DFT (PBEsol) predicts that PdTeS in Pca21 has a density of 6.900 g/cc, a mean nearest-neighbour (NN) spacing of 2.405 Å, an a of 7.175 Å, a lattice parameter b of 5.994 Å, a c of 5.956 Å and an average distance between Te and its 3 nearest neighbours of 2.559 Å.
Experiment gives In (I4/mmm) a mean surface energy of 0.6 J/m². DFT-LDA gives a (110)-oriented face-centered tetragonal indium surface (9.7 Å thick) a surface energy of 0.5 J/m^2.
PET-MAD-S 1.6 (machine-learned potential) predicts that a (11-20)-oriented AuCuSn2 surface in P-3m1 (8.5 Å thick) has a surface energy of 0.9 J/m^2.
DFT (PBEsol) predicts that a (001)-oriented lacunar spinel V4GaS8 surface in F-43m (9.8 Å thick) (remark: doubtful) has a density of states within about 0.2 eV of the Fermi energy of 0.306 states/eV per atom and a spin polarization near E_F of -51.74 %.